DFT results

Task: estimate the r2SCAN+rVV10 result for one Au atom on freestanding single-layer graphene hosting a DV(555-777) defect (adsorbed state, relaxed).
Answer: Bader charge of Au 0.02 e, μ_Au (Hirshfeld) 0.00 Bohr magnetons, net magnetic moment (spin) 0 Bohr magnetons and nearest-neighbor Au–C distance 2.08 Å